When Ni2P2S3Se3 (space group R3) is calculated with rev-vdW-DF2, the volume is 19.5 Å³ per atom.
When W3CsCl9 (space group P-3) (biaxially strained by +1.6% in the (0001) plane) is calculated with PET-MAD-S 1.6 (machine-learned potential), the volume is 26.8 Å³ per atom.
When CuPt-ordered GaInP2 is calculated with PBEsol, the lattice constant a is 3.998 Å, the lattice constant c is 19.68 Å, the density is 4.507 g/cm³, the mean distance to the nearest neighbour is 2.402 Å, the shortest distance from In to its first shell of neighbours is 2.494 Å and the longest distance from In to its first shell of neighbours is 2.542 Å.
When BiIn2Al2As2Sb (space group Pmm2) is calculated with PET-OMat-S (machine-learned potential), the volume is 30.4 Å³ per atom.